The etch step *RuBr + *Br → RuBr2(g) (the Ru is an adatom, and takes Br from the terrace) on Ru(0001) with 1.0×10¹⁴ cm⁻² Br adsorbed on the terrace (1.01 nm² slab cell) was studied in rev-vdW-DF2//r²SCAN+rVV10 (remark: not checked against measurements; its electronic state is in doubt; the open-shell product is less sure), where its overall reaction energy to the desorbed products equals 5.50 eV.
Within r²SCAN+rVV10//rev-vdW-DF2, OH* + * → H* + O* on Mo(110), with * a surface site (remark: not checked against measurements) is found to have a ΔE of reaction with adsorbates at infinite separation of -1.17 eV.